Computed values

We ran PBEsol0 on RbCrS2 (R3m) (-2% biaxial strain in the (10-10) plane) and found that its largest spin moment on one atom is 2.995 μB, its energy relative to the unstrained cell is 7.219 meV/atom and its mean in-plane stress, positive in tension is -2.845 GPa. We ran HISS on HgPb2ICl3 (Cm) and found that its mean electron effective mass is 0.35 m_e.